Computed values

compound	space group	system	functional	DOS near EF (about ±0.2 eV) [states/eV per atom]
Ca2LaAg2Ge2	R-3m	(11-20) slab, 11.4 Å thin film	HSE06 hybrid DFT	0.377